First-principles data

## monoclinic hafnium oxide, F_O–N_O pair, charge +1, spin 1/2, on the O site with 3 Hf at a mean 2.08 Å and the O site with 3 Hf at a mean 2.08 Å, about C1 symmetry, nucleus: Hf with 5 O at 2.06 to 2.19 Å, 1 N at 2.10 Å and 1 F at 2.17 Å, 2.1 Å from the atom with the most spin
HSE06 results
remark: this charge is never the stable one; the isotropic part lacks core polarization
smallest-magnitude principal value of the ¹⁷⁷Hf hyperfine tensor: -18.3 MHz
¹⁷⁷Hf HFC principal value Aii (second largest in magnitude): -26.0 MHz
¹⁷⁷Hf HFC principal value Aii (greatest in magnitude): -26.7 MHz